Computed values

perovskite SrHfO3 ((001) film at +3% biaxial strain, space group Pnma) was studied in r2SCAN+rVV10 (remark: not checked against measurements), where its strain energy relative to the unstrained cell equals 126.0 meV per formula unit and its in-plane stress (σ_xx + σ_yy)/2 (tensile positive) equals 9.9 GPa.
Within rev-vdW-DF2, the reaction CH3C(O)CHC(CH2)O* → CH3C(O)CHCCH2* + O* on Si-terminated IrSi(011) (axes b < a < c) is found to have a C-O bond length in the transition state (breaking bond) of 2.47 Å, a transition-state imaginary-mode wavenumber with immobile slab atoms, sign dropped of 143 cm⁻¹, a Q_ads^TS (Bader, net) of -2.50 e and a zero-point energy correction to the forward activation energy of -0.09 eV.
Within HSE06 on r2SCAN+rVV10 geometries, substitutionally doped TiO₂ (α-PbO₂ prototype, 8 formula units) with Y occupying 2 of the Ti sites and F occupying 2 of the O sites (relaxed to zero stress, lowest-energy configuration sampled) (remark: the same calculation in r2SCAN+rVV10 missed its lab check; the rutile cell is partly reconstructed; the α-PbO2-type cell is partly reconstructed; these methods wrongly put other TiO2 phases below rutile; the α-PbO2-type cell's phonons weren't tested) is found to have a total-energy difference (this phase minus rutile) of -162.7 meV per formula unit.
the Al-terminated (110) facet of γ-phase TiAl with adsorbed C atoms (periodic surface cell of 1.37 square nanometres) was studied in r2SCAN+rVV10//rev-vdW-DF2 (remark: not checked against measurements; the surface itself rearranges; the slab's lower magnetic state isn't used), where its ΔE_f per adsorbate at 2.2 nm^-2 vs. CH₄(g) and H₂(g), mean equals 1.38 eV, its ΔE_f per adsorbate at 11.0 nm^-2 vs. CH₄(g) and H₂(g), mean equals 1.48 eV and its ΔE_f per adsorbate at 11.7 nm^-2 vs. CH₄(g) and H₂(g), mean equals 1.48 eV.
An unsupported 0.67-nm-thick nanosheet with (111) faces, made of Ir (space group Fm3̄m) ([101̄] transport, 3 ML slab, 300 K) was studied in PBEsol on rescaled r2SCAN geometries (remark: not checked against measurements), where its ballistic Landauer conductance per width equals 18.3 G₀/nm, its ballistic Landauer conductance per cross-sectional area G/A equals 2.13 ×10¹⁵ S/m², its conductance per unit cross section relative to bulk in the ballistic limit equals 1.04 and its electrical conductivity normalized to the bulk value for the same constant relaxation time equals 0.806.
Ta_Ga in wurtzite GaN was studied in r2SCAN with HSE06 band edges + a polaron self-interaction correction (remark: spin-orbit coupling matters here, and is left out; less sure for a partly filled d or f shell; the host's gap may be too narrow), where its (+2/+1) thermodynamic transition level above the valence band edge equals 2.81 eV and its (+2/+1) thermodynamic transition level below the conduction band edge equals 0.40 eV.
C₂LaNi (space group Amm2) (r2SCAN-relaxed structure, a < b < c) was studied in HSE06 + Boltzmann transport with a constant relaxation time (remark: the same calculation in r2SCAN missed its lab check on Hall coefficients for a constant mean free path; a component's sign depends on the scattering that is assumed; so anisotropic that a polycrystal's value can lie far from the mean), where its ordinary R_H (B ∥ a, B → 0, 295 K) equals 8.47 ×10⁻¹⁰ m³/C, its weak-field ordinary Hall coefficient at 295 K with the magnetic field along the b axis equals -1.10 ×10⁻¹⁰ m³/C, its ordinary Hall resistivity per unit field ρ_H/B at 295 K for weak B along c (negative for electron-like conduction) equals -0.782 ×10⁻¹⁰ m³/C and its direction-averaged ordinary low-field Hall coefficient R_H at 295 K (negative for electrons) equals 2.20 ×10⁻¹⁰ m³/C.
Within LAK + Boltzmann transport with a constant mean free path, B2 YAu (space group Pm-3m) (r2SCAN structure) (remark: the same calculation in r2SCAN missed its lab check) is found to have an ordinary R_H (295 K, B → 0) of 0.502 ×10⁻¹⁰ m³/C.